Calculated properties

Compound; Symmetry; Case; Method; Remark; Result
Si₃GeSn₂; P3m1; -; DFT-HSE06; -; density of states within about 0.4 eV of the Fermi level 0.122 states/eV per atom
cadmium mercury zinc telluride (CdHgZn₂Te₄); R3m; -; DFT-r2SCAN; -; "calculated widest gap near the Fermi level 0.647 eV; calculated gap between filled and empty levels 0.647 eV"
Ca2SnO4; Pbam; Y substituting for Sn, 1 in 4; r²SCAN+D3(BJ); doubtful: it includes the strain energy of another functional's geometry; substitution energy -2.14 eV
intermetallic Mg₆CoSn₂; P6̄2m; Al on the Mg site (13-fold site), 1 in 18; DFT-PBEsol; -; density of states within about 0.4 eV of the Fermi level 0.475 states/eV per atom
indium gallium arsenide (In₅Ga₂As₇); R3m; neutral missing Ga atom (site 2 of 2), 42-atom cell; TM; doubtful: the moment doesn't fit the electron count, so bands are partly filled on this k-mesh; calculated gap between filled and empty levels 0.000 eV
(001) intermetallic Ag₂Zn₈Ga surface; C2/m; 19.0 Å film; HISS; -; density of states within about 0.2 eV of the Fermi level 0.224 states/eV per atom
intermetallic Ir₃Ni₄; I4/mmm; -; PBEsol+DMFT; -; "largest lasting moment of a d shell in the paramagnet 0.185 μB; largest instantaneous moment of a d shell 1.056 μB; mass enhancement of the quasiparticles 1.436"
yttrium scandium aluminum nitride (YSc₄AlN₆); Pmmm; -; evGW@r²SCAN; -; "calculated widest gap near the Fermi level 1.153 eV; calculated gap between filled and empty levels 1.153 eV"